With r2SCAN meta-GGA, we obtain for cadmium(II) telluride (space group F-43m) (isotropic in-plane tensile strain, (111) orientation, out-of-plane lattice spacing optimized) a strain normal to the plane (at 0.8% biaxial strain) of -0.7 %, a strain normal to the plane (at 2% biaxial strain) of -1.6 %, a strain normal to the plane (at 4% biaxial strain) of -3.1 %, a strain normal to the plane (at 6% biaxial strain) of -4.5 %, a strain normal to the plane (at 8% biaxial strain) of -5.7 % and a strain normal to the plane (at 10% biaxial strain) of -6.9 %.

Calculations on aluminum monophosphide (space group F-43m) (pure shear stress on the (111) plane in the [-1-12] direction) with r2SCAN meta-GGA yield a strain normal to the plane (at 1.4% shear strain) of 0.0 %, a strain normal to the plane (at 3.5% shear strain) of 0.0 %, a strain normal to the plane (at 7% shear strain) of 0.1 %, a strain normal to the plane (at 10.5% shear strain) of 0.2 %, a strain normal to the plane (at 14% shear strain) of 0.4 % and a strain normal to the plane (at 17.5% shear strain) of 0.8 %.

With DFT (PBEsol), we obtain for elemental iron (space group Im-3m) (pure shear stress on the (112) plane in the [11-1] direction) (remark: past the first instability in PBEsol) a strain normal to the plane (at 24.5% shear strain) of 2.2 %, a strain normal to the plane (at 28% shear strain) of 2.5 %, a strain normal to the plane (at 31.5% shear strain) of 2.8 %, a strain normal to the plane (at 35% shear strain) of 2.9 % and a strain normal to the plane (at 38.5% shear strain) of 1.9 %.

Calculations on indium metal (space group I4/mmm) (bct structure, (011) plane sheared toward [100], with the other stresses relaxed) with r2SCAN meta-GGA (remark: in r2SCAN the structure is unstable, or nearly so, even before it's strained) yield a strain normal to the plane (at 1.4% shear strain) of 0.0 %, a strain normal to the plane (at 3.5% shear strain) of 0.2 %, a strain normal to the plane (at 5.2% shear strain) of 0.6 %, a strain normal to the plane (at 6.1% shear strain) of 0.8 %, a strain normal to the plane (at 7% shear strain) of 1.0 % and a strain normal to the plane (at 7.4% shear strain) of 1.2 %.